{"formula": "a-InGaZnO4", "case": "O atom (neighbours Ga at 1.87 Å (which has 4 O), In at 2.07 Å (5 O), In at 2.13 Å (4 O); 3.26 Å from the defect) at an O vacancy (charge 0; the missing O was bonded to 2 In and 1 Ga; nearest metals In at 1.9 Å, In at 1.9 Å, Ga at 3.0 Å, In at 3.1 Å and Ga at 3.5 Å), convolved with a 1 eV broadening function, energies calibrated on the observed peak of ZnO", "xc": "r²SCAN with a full core hole", "remark": "such values missed their lab check; a learned potential made the glass", "O K-edge absorption onset at a cross section of 0.25 Mb [eV]": 531.29, "E_centroid (O K-edge XAS, 528–548 eV) [eV]": 538.74, "energy position of peak 1 of 3 in the O K-edge X-ray absorption near-edge structure [eV]": 535.4, "energy of the 2nd of 3 peaks in the O K-edge XANES [eV]": 539.8, "photon energy at the 3rd of 3 O K-edge absorption maxima [eV]": 543.2}
{"formula": "amorphous In-Ga-Zn oxide (In:Ga:Zn = 5:1:3)", "case": "O atom (neighbours Ga at 1.90 Å (which has 5 O), In at 2.09 Å (6 O), In at 2.14 Å (6 O)), defect-free, quenched sample 3, 1 eV broadening, energy scale calibrated to ZnO's measured peak", "xc": "r²SCAN with a full core hole", "remark": "such values missed their lab check; a learned potential made the glass", "O K-edge absorption onset at a cross section of 0.25 Mb [eV]": 531.87, "E_centroid (O K-edge XAS, 528–548 eV) [eV]": 538.48, "energy position of peak 1 of 2 in the O K-edge X-ray absorption near-edge structure [eV]": 535.0, "energy of the 2nd of 2 peaks in the O K-edge XANES [eV]": 539.9}
{"formula": "amorphous oxide with a metal composition of In:Ga:Zn = 2:1:2", "case": "O atom (neighbours Zn at 2.00 Å (which has 4 O), In at 2.05 Å (6 O), In at 2.09 Å (5 O)), pristine, quenched model 3, 1 eV broadening, energies calibrated against the measured ZnO peak", "xc": "LAK with a full core hole on r²SCAN geometries", "remark": "such values missed their lab check; a learned potential made the glass", "O K-edge absorption onset at a cross section of 0.25 Mb [eV]": 530.82, "E_centroid (O K-edge XAS, 528–548 eV) [eV]": 538.40, "energy position of peak 1 of 4 in the O K-edge X-ray absorption near-edge structure [eV]": 532.0, "energy of the 2nd of 4 peaks in the O K-edge XANES [eV]": 533.4, "photon energy at the 3rd of 4 O K-edge absorption maxima [eV]": 536.7, "E_peak (O K-edge XAS, peak 4 of 4) [eV]": 546.2}
{"formula": "amorphous oxide with a metal composition of In:Ga:Zn = 1:3:2", "case": "O atom (of a hydroxyl; neighbours Ga at 1.86 Å (which has 4 O), In at 2.13 Å (5 O); H at 0.973 Å; 0.97 Å from the defect) at interstitial H (charge +1; as a hydroxyl; nearest metals Ga at 2.3 Å, Zn at 2.7 Å, In at 2.7 Å, Ga at 2.9 Å and In at 2.9 Å), convolved with a 1 eV broadening function, energies calibrated on the observed peak of ZnO", "xc": "r²SCAN with half a core hole", "remark": "such values missed their lab check; a learned potential made the glass", "O K-edge absorption onset at a cross section of 0.25 Mb [eV]": 534.44, "E_centroid (O K-edge XAS, 528–548 eV) [eV]": 540.15, "energy position of peak 1 of 2 in the O K-edge X-ray absorption near-edge structure [eV]": 538.1, "energy of the 2nd of 2 peaks in the O K-edge XANES [eV]": 547.0}
{"formula": "amorphous In-Zn mixed oxide with a molar In-to-Zn ratio of 1:1", "case": "O atom (of a hydroxyl; neighbours In at 2.12 Å (which has 5 O), In at 2.16 Å (5 O), Zn at 2.46 Å (5 O); H at 1.040 Å; 1.04 Å from the defect) at interstitial H (charge +1; as a hydroxyl; nearest metals Zn at 2.4 Å, In at 2.5 Å, Zn at 2.6 Å, In at 2.7 Å and Zn at 2.7 Å), convolved with a 1 eV broadening function, energies calibrated on the observed peak of ZnO", "xc": "r²SCAN with half a core hole", "remark": "such values missed their lab check; a learned potential made the glass; includes a lasting rearrangement of the glass", "O K-edge absorption onset at a cross section of 0.25 Mb [eV]": 532.12, "E_centroid (O K-edge XAS, 528–548 eV) [eV]": 540.04, "energy position of peak 1 of 4 in the O K-edge X-ray absorption near-edge structure [eV]": 533.6, "energy of the 2nd of 4 peaks in the O K-edge XANES [eV]": 537.5, "photon energy at the 3rd of 4 O K-edge absorption maxima [eV]": 541.4, "E_peak (O K-edge XAS, peak 4 of 4) [eV]": 545.8}
{"formula": "amorphous oxide with a metal composition of In:Ga:Zn = 4:1:1", "case": "O atom (neighbours Zn at 1.98 Å (which has 5 O), In at 2.13 Å (4 O), In at 2.16 Å (6 O), In at 2.22 Å (6 O); 2.96 Å from the defect) at an O vacancy (charge 0; the missing O was bonded to 2 In, 1 Ga and 1 Zn; nearest metals Ga at 1.3 Å, In at 2.0 Å, In at 2.4 Å, Zn at 2.5 Å and In at 3.5 Å), convolved with a 1 eV broadening function, energies calibrated on the observed peak of ZnO", "xc": "r²SCAN with a full core hole", "remark": "such values missed their lab check; a learned potential made the glass", "O K-edge absorption onset at a cross section of 0.25 Mb [eV]": 531.40, "E_centroid (O K-edge XAS, 528–548 eV) [eV]": 538.60, "energy position of peak 1 of 6 in the O K-edge X-ray absorption near-edge structure [eV]": 533.5, "energy of the 2nd of 6 peaks in the O K-edge XANES [eV]": 535.6, "photon energy at the 3rd of 6 O K-edge absorption maxima [eV]": 537.6, "E_peak (O K-edge XAS, peak 4 of 6) [eV]": 539.4}
{"formula": "amorphous oxide with a metal composition of In:Ga:Zn = 3:1:2", "case": "O atom (neighbours Ga at 1.90 Å (which has 4 O), Zn at 1.96 Å (3 O), Zn at 2.08 Å (4 O), In at 2.26 Å (5 O); 2.98 Å from the defect) at an O vacancy (charge +2; the missing O was bonded to 1 In and 2 Zn; nearest metals Zn at 2.2 Å, In at 2.6 Å, Zn at 2.9 Å, Zn at 3.2 Å and In at 3.2 Å), convolved with a 1 eV broadening function, energies calibrated on the observed peak of ZnO", "xc": "r²SCAN with half a core hole", "remark": "such values missed their lab check; a learned potential made the glass", "O K-edge absorption onset at a cross section of 0.25 Mb [eV]": 532.43, "E_centroid (O K-edge XAS, 528–548 eV) [eV]": 538.55, "energy position of peak 1 of 2 in the O K-edge X-ray absorption near-edge structure [eV]": 534.6, "energy of the 2nd of 2 peaks in the O K-edge XANES [eV]": 537.1}
{"formula": "amorphous Ga2O3", "case": "O atom (neighbours Ga at 1.88 Å (which has 4 O), Ga at 1.88 Å (4 O), Ga at 1.96 Å (5 O)), defect-free, quenched sample 2, 1 eV broadening, energy scale calibrated to ZnO's measured peak", "xc": "r²SCAN with half a core hole", "remark": "such values missed their lab check; a learned potential made the glass", "O K-edge absorption onset at a cross section of 0.25 Mb [eV]": 533.22, "E_centroid (O K-edge XAS, 528–548 eV) [eV]": 539.29, "energy position of peak 1 of 3 in the O K-edge X-ray absorption near-edge structure [eV]": 534.9, "energy of the 2nd of 3 peaks in the O K-edge XANES [eV]": 539.3, "photon energy at the 3rd of 3 O K-edge absorption maxima [eV]": 546.3}